DFT results

r²SCAN run on BaCo2Ge2 (I4/mmm, No. 139), (1 0 0) surface, film thickness 7.9 Å (remark: doubtful: it includes the strain energy of another functional's geometry) finished: surface formation energy = 1.16 J m-2
MACE-MPA-0 (machine-learned potential) run on Co2CuZr3 (P4/mmm, No. 123), (1 1 0) surface, film thickness 4.5 Å finished: surface formation energy = 1.33 J m-2
LDA run on rutile TiO2 (P42/mnm), (001) surface, 4.4 Å film (remark: doubtful: it includes the strain energy of another functional's geometry) finished: surface formation energy = 2.46 J m-2 [lab value: TiO2 (rutile, P42/mnm): mean surface energy 2.2 J/m² (anhydrous surface)]
N12 run on AlCdSSb (R3m, No. 160), (11-20) surface, film thickness 6.4 Å (remark: doubtful: it includes the strain energy of another functional's geometry) finished: surface formation energy = 0.40 J m-2
Stillinger-Weber (force field) run on Cd2ZnS3 (P63mc), (10-10) surface, 10.4 Å film finished: surface formation energy = 0.83 J m-2
r²SCAN run on Al4NbRu5 (P4/mmm, No. 123), (1 0 1) surface, film thickness 8.9 Å finished: surface formation energy = 2.72 J m-2
LDA run on Mo2NiRu (I4/mmm, No. 139), (1 0 0) surface, film thickness 5.7 Å (remark: doubtful: it includes the strain energy of another functional's geometry) finished: surface formation energy = 3.52 J m-2
r²SCAN run on AlNiS2 (I-42d, No. 122), (1 1 0) surface, film thickness 7.3 Å (remark: doubtful: it includes the strain energy of another functional's geometry) finished: surface formation energy = 0.49 J m-2
SevenNet-0 (machine-learned potential) run on PtPdSi4 (R-3m), (11-20) surface, 4.1 Å film finished: surface formation energy = 0.73 J m-2
r²SCAN+rVV10 run on Y4ZnGa3 (Imm2), (100) surface, 6.0 Å film finished: surface formation energy = 1.43 J m-2
MACE-MPA-0 (machine-learned potential) run on Pt2Ag (P-3m1), (10-11) surface, 13.6 Å film finished: surface formation energy = 1.52 J m-2
HSE06 run on BaCaPt (P4/nmm, No. 129), (0 0 1) surface, film thickness 16.1 Å (remark: doubtful: it includes the strain energy of another functional's geometry) finished: surface formation energy = 0.28 J m-2
PBEsol run on AlCuPdZn (P4mm, No. 99), (1 1 0) surface, film thickness 12.9 Å finished: surface formation energy = 1.34 J m-2
PBEsol run on Nb4RhTa3 (P4/mmm, No. 123), (1 1 0) surface, film thickness 6.9 Å finished: surface formation energy = 2.55 J m-2
HSE06 run on CuHfPd (P4/mmm, No. 123), (1 1 0) surface, film thickness 9.5 Å (remark: doubtful: it includes the strain energy of another functional's geometry) finished: surface formation energy = 1.68 J m-2
HSE06 run on IrRhW2 (P4/mmm, No. 123), (1 1 0) surface, film thickness 5.8 Å (remark: doubtful: it includes the strain energy of another functional's geometry) finished: surface formation energy = 3.74 J m-2
PBEsol run on FH3K4 (I4/mmm, No. 139), (1 0 0) surface, film thickness 13.7 Å finished: surface formation energy = 0.15 J m-2
MACE-MPA-0 (machine-learned potential) run on As2Ba4O (I4mm, No. 107), (1 0 0) surface, film thickness 5.1 Å finished: surface formation energy = 0.27 J m-2
HISS+SOC run on CaI4Li2 (C2/m, No. 12), (1 1 0) surface, film thickness 13.0 Å (remark: doubtful: it includes the strain energy of another functional's geometry) finished: surface formation energy = 0.17 J m-2
r²SCAN+SOC run on Ba2Bi2Sn (Immm, No. 71), (0 0 1) surface, film thickness 5.1 Å finished: surface formation energy = 0.73 J m-2
HSE03 run on Hf3MnIr2 (P4/mmm), (110) surface, 6.9 Å film (remark: doubtful: it includes the strain energy of another functional's geometry) finished: surface formation energy = 1.44 J m-2
PET-MAD-S 1.6 (machine-learned potential) run on SrAuGa2Sn (Imm2), (100) surface, 8.7 Å film finished: surface formation energy = 0.71 J m-2
HSE06 run on AsSn3Te2 (C2/m, No. 12), (0 0 1) surface, film thickness 13.1 Å (remark: doubtful: it includes the strain energy of another functional's geometry) finished: surface formation energy = 0.15 J m-2
PBEsol run on Al2Sn4Sr3 (C2/m, No. 12), (0 1 0) surface, film thickness 4.5 Å finished: surface formation energy = 0.76 J m-2
r²SCAN run on ordered Hg0.5Zn0.5Se (Pna21, No. 33), (1 0 0) surface, film thickness 3.6 Å finished: surface formation energy = 0.23 J m-2
HSE06 run on NaFeF3 (Pnma), (100) surface, 5.7 Å film finished: surface formation energy = 0.42 J m-2
PBEsol run on Nb11W (Immm, No. 71), (0 0 1) surface, film thickness 4.9 Å finished: surface formation energy = 2.50 J m-2
WC run on CuHfP2 (P4/nmm, No. 129), (1 0 0) surface, film thickness 10.6 Å finished: surface formation energy = 1.64 J m-2
MS-PBEl run on Pd2SbSr (Pnma, No. 62), (1 0 0) surface, film thickness 11.6 Å (remark: doubtful: it includes the strain energy of another functional's geometry) finished: surface formation energy = 0.92 J m-2
r²SCAN run on SrZn3 (C2/m, No. 12), (1 0 0) surface, film thickness 6.1 Å finished: surface formation energy = 0.64 J m-2
HSE12s run on HfSi2Ti2 (P4/mbm, No. 127), (1 0 0) surface, film thickness 3.4 Å (remark: doubtful: it includes the strain energy of another functional's geometry) finished: surface formation energy = 2.66 J m-2
PBEsol run on CuPd3 (P63/mmc, No. 194), (0001) surface, film thickness 4.4 Å finished: surface formation energy = 1.61 J m-2